{"formula": "bare α-Al2O3(1-102)", "case": "recoil ejection of O from the surface, 11.69 eV O recoil perpendicular to and away from the surface, outermost site, 3 O–Al surface bonds, cell area 1.22 nm², 0 K, one run", "xc": "r2SCAN molecular dynamics", "magnetic moment within the O's atomic spheres (at 58.03 fs) [μB]": 1.32, "magnetic moment within the O's atomic spheres (at 73.91 fs) [μB]": 1.33}